an isolated pair of neutral Ga and Tl atoms, lowest electronic state found, spin-unrestricted
functional: scalar-relativistic r2SCAN
expectation value of the S² operator with the atoms 2.4 Å apart: 2.01

O vacancy with 2 Al in place of 2 Hf beside it near the interface of monoclinic HfO2(001) on amorphous SiO2, 0.7 Å inside the m-HfO₂ layer, measured from interface 1
functional: DFT (r2SCAN)
remark: one site in one model; shallow levels aren't counted
stable charge state with the Fermi level at the VBM of monoclinic HfO₂: 2 e
most stable charge state with the Fermi level at the conduction-band minimum of monoclinic HfO₂: -2 e

clean TiN (100) facet, reaction Mo(C6H6)2 → C12H11Mo* + H* (by C-H scission, on the surface's metal atoms) at a full inhibitor layer of butanethiol (bound by BuSH → C4H9S* + ½ H2; 5.6 per nm²), in-plane cell area 1.78 nm², pressure of the gas 10 Pa
functional: transition-state theory on optB88-vdW//r2SCAN+rVV10
remark: not checked against measurements; from a constrained structure, not a true saddle; its electronic state is in doubt; the inhibitors move aside, over an unknown barrier; the reference layer relaxed to a lower form; with estimated vibrations
base-10 logarithm of the unimolecular rate constant from the adsorbed state in s⁻¹ at 250 °C: -54.5

model ruthenium native oxide, disordered RuO₂ on Ru(0001), OH density 3.8 per nm², MoCl5 adsorbed on a full inhibitor layer of bis(dimethylamino)dimethylsilane (bound by SiMe2(NMe2)2 + H* → SiC4H12N* + C2H7N; 1.9 per nm²), in-plane cell area 1.57 nm²
functional: transition-state theory on rev-vdW-DF2//r2SCAN+rVV10
remark: not checked against measurements; its electronic state is in doubt; one patch of a glass that a learned potential made; the adsorbed precursor is ionized, so this holds only at about one per cell; with estimated vibrations
Arrhenius E_a for molecular desorption at 400 °C: 0.66 eV
log10 of the molecular desorption rate constant in s⁻¹ at 250 °C: 10.5
log10 of the molecular desorption rate constant in s⁻¹ at 400 °C: 11.9
log10 of the molecular desorption rate constant in s⁻¹ at 550 °C: 12.8

substitutional F at the O site in a-InGaZnO with In:Ga:Zn = 4:2:3, at an O site with original In–O bond lengths of 2.05, 2.10 and 2.11 Å, E_F at the CBM, referenced to ½F₂ and ½O₂
functional: DD-PBE0
remark: a learned potential made the glass; not checked against measurements; one site in one model
E_f (q = +1): -0.74 eV
E_f (q = -1): -0.09 eV

vapor-phase ligand metathesis of AlH(CH₃)₂ with SiH₂I₂ giving AlH(CH₃)I and SiH₂ICH₃
functional: transition-state theory with Eckart tunneling on PW6B95-D3(BJ)//ωB97X-D3(BJ)
remark: not checked against measurements
common logarithm of the high-pressure limiting rate coefficient in cm³ molecule⁻¹ s⁻¹ at 100 °C: -24.6
common logarithm of the high-pressure limiting rate coefficient in cm³ molecule⁻¹ s⁻¹ at 200 °C: -22.7
common logarithm of the high-pressure limiting rate coefficient in cm³ molecule⁻¹ s⁻¹ at 300 °C: -21.3
common logarithm of the high-pressure limiting rate coefficient in cm³ molecule⁻¹ s⁻¹ at 400 °C: -20.4

loss of a neutral Mo atom on electron ionization of gaseous Mo(N₂) to leave N₂⁺ and 2 free electrons
functional: PBE0-D3(BJ)//ωB97X-D3(BJ)
remark: not checked against measurements
E_th (thermochemical, 0 K): 15.75 eV

migration of the B atom from a deeper site toward the Al-terminated (110) surface of Al₃Ta, 1.4 B/nm², most stable site at 2.15–5 Å depth → most stable site at depth ≤ 2.15 Å
functional: RPBE on rescaled rev-vdW-DF2 geometries
remark: not checked against measurements
E_a (overall, without ZPE): 2.20 eV